Computed values

[r²SCAN] ScIn(PO4)2 (space group I-4m2), (310) surface, ending in O over O, InPO (out of InPO2) and O, from the bulk band edges: electron affinity χ = 3.58 eV
[PBE0] monoclinic hafnium(IV) oxide, complex formed by Nb replacing Hf and S replacing O (remark: Nb_Hf–S_O(+7) may not be converged; the host may rearrange around S_O(+6); S_O(+6) may not be converged; a level of Nb_Hf–S_O may be missing): Eb for (Nb_Hf–S_O)⁺⁷ formed from Nb_Hf⁺¹ + S_O⁺⁶ (positive = bound) = -1.40 eV
[r2SCAN+rVV10 with HSE06 band edges] CsTmS2 (space group R-3m), Pr on Tm's site, in the growth that favours it most: E_f(q = 0, EF = E_VBM) = 0.15 eV
[HSE] antipolar orthorhombic zirconium(IV) oxide, native Zr interstitial (remark: further charges may be stable): (+2/+1) double donor level above the valence band = 3.85 eV, (+2/+1) double donor level below the conduction band = 1.53 eV, (+1/0) donor level above the valence band = 4.02 eV, donor ionization energy (+1/0) = 1.36 eV
[r2SCAN+rVV10] vacancy-ordered double perovskite potassium hexabromostannate(IV) (space group Fm-3m), (110) facet, outermost layer half a layer of Br, subsurface K₂SnBr₂, from the bulk band edges: electron affinity χ = 5.49 eV
[r2SCAN+rVV10] Na₃GeTe₃ (space group P2₁/c), (011) facet, outermost layer Na, subsurface Na, from the bulk band edges: electron affinity χ = 2.63 eV
[HSE] Cd4Te3S (space group Pmm2), Tm on Cd's site, site 1b at 0 0.5 0.06 (remark: 4f levels left out): (+1/0) donor level above the valence band = 1.34 eV, donor ionization energy (+1/0) = 0.01 eV
[r2SCAN+rVV10 with HSE06 band edges] HfSnS₃ (space group Pnma), Sn-on-Hf antisite: acceptor ionization energy (0/−1) = 1.31 eV, (0/−1) acceptor level below the conduction band = 0.36 eV, (−1/−2) double acceptor level above the valence band = 1.39 eV, (−1/−2) double acceptor level below the conduction band = 0.28 eV
[r2SCAN+U+rVV10] (NH₄)₂VOF₄ (space group Pna2₁), (100) facet, outermost layer half a layer of H, subsurface NH₂ (out of NH₂V), O, 2 F (out of HF₂), H (out of HF₂), V (out of NH₂V), H, H, half a layer of H and H: E − E_VBM of occupied surface states = 0.43 eV, mean in-plane tensile surface stress = 0.1 N/m
[r²SCAN] Y₂Mo₃Si₄ (space group P2₁/c), (010) facet, outermost layer YMo, subsurface Si: surface energy per unit area = 2.12 J/m^2
[r²SCAN] KZn₄P₃ (space group R-3m), neutral P vacancy, P-rich growth, Wyckoff site 3b at x = 0, y = 0, z = 0.5: defect formation enthalpy ΔHf = 2.20 eV
[r2SCAN+rVV10 with HSE06 band edges] 1T-stannic sulfide, S vacancy (remark: further charges may be stable): (+2/+1) double donor level above the valence band = 1.25 eV, (+2/+1) double donor level below the conduction band = 1.07 eV, (+1/0) donor level above the valence band = 1.35 eV, donor ionization energy (+1/0) = 0.97 eV
[HSE] ordered Mg₀.₅Zn₀.₅Se (space group Pmn2₁), H at an interstitial site: (+1/−1) transition level above the valence band = 1.73 eV, (+1/−1) transition level below the conduction band = 1.25 eV
[r²SCAN] LaCuTeS (space group P21/c), (11-1) surface, ending in Te over Cu, from the bulk band edges: electron affinity χ = 4.05 eV
[r²SCAN] Mg₁₃Ir₃ (space group R-3c), (01-12) facet, outermost layer half a layer of Mg, subsurface 2 Mg: surface energy per unit area = 1.01 J/m^2
[r2SCAN+rVV10 with HSE06 band edges] defect chalcopyrite CdAl2Te4 (space group I-4), N on Te's site (remark: further charges may be stable): number of singly occupied orbitals in the 0 charge state = 1, number of singly occupied orbitals in the -1 charge state = 0.00